an N vacancy with added 2 H near the interface of Al2O3 on Al0.25Ga0.75N(0001), 1.5 Å into the Al0.25Ga0.75N from interface 1, the Ga face, (0001), of Al0.25Ga0.75N against Al2O3 by DFT-r2SCAN (remark: one site in one model; the defect moves or rebonds away from this site; its depth differs with its charge; not checked against measurements) => binding energy (positive if bound) relative to 2 separate atoms of interstitial H 5.0 Å into the Al0.25Ga0.75N (Fermi level at mid-gap of Al0.25Ga0.75N) 1.65 eV